Simulation summary

Task: estimate the DFT-HSE06 result for an added F atom (bonded to 1 Si at 1.61 Å; 0.4 Å into the amorphous SiO2 from the interface at the Si face (0001) of 4H-SiC) at a regular C-C bond with added 2 F (charge 0; 0.4 Å into the 4H-SiC from the interface at the Si face (0001) of 4H-SiC) in a stack of 4H-SiC/SiO2 heterostructure formed on the polar faces (model no. 4) (remark: one small model of the interface; a bond of the stack has broken; the named bond stays whole, and another breaks).
Answer: ground-state intrinsic atomic orbital charge q_IAO of F -0.51 e